DFT results

With r²SCAN, we obtain for an O vacancy near the interface of SiO2 on Si(001) (model 2) (1.4 Å into the Si from interface 1, total charge 0, reaction: Si-Si + HF → Si-F + H-Si) (remark: one path at one site in one model; may include a change elsewhere in the stack; not checked against measurements) a ΔE‡ (forward) of 1.49 eV, a backward barrier of 1.92 eV and an energy of reaction (final minus initial state) of -0.43 eV.